Formula	Space group	Case	Theory	Remark	Largest displacement of a host atom [Å]
MoW2NbSe8	Pmm2	neutral native Nb interstitial (Nb(i)), 24-atom cell	PBE+D3(BJ)	-	0.223
germanium	P-3m1	neutral H interstitial defect (H(i)), 36-atom cell	DFT-PBEsol	-	0.453
Al5N2P2As	R3m	neutral Cu interstitial, 30-atom cell	DFT-PBEsol	-	1.296
rock-salt hafnium(III) nitride	-	neutral native N interstitial (N(i)), 32-atom cell	DFT (LDA)	-	0.302
hexagonal close-packed rhenium	-	neutral native Re interstitial (Re(i)), 48-atom cell	DFT-r2SCAN	-	1.322
Ag2In3	P-3m1	neutral In interstitial, 30-atom cell	DFT-PBEsol	doubtful: the cells may differ in a second way, such as a distortion that only some of them made, so their differences needn't come from the stated change	1.837
Ir2ThSi2	P4/nmm	neutral B interstitial defect (B(i)), 30-atom cell	DFT-r2SCAN	-	0.325
BiSbAs2O10	P-1	neutral O vacancy (site 2 of 5), 28-atom cell	DFT-PBE	-	0.210